Simulation summary

polar orthorhombic (Pca21) ZrO2 with Y on 12.5% of the cation sites and compensating vacancies on 3.12% of the O sites, (001) film at -2% biaxial strain, one quasi-random Zr28Y4O62 cell / r²SCAN+rVV10 (remark: a more distorted form of the stress-free polar phase is lower) / average Bader charge per Y atom: 2.25 e / average Bader charge per Zr atom: 2.67 e / average Bader charge per O atom: -1.35 e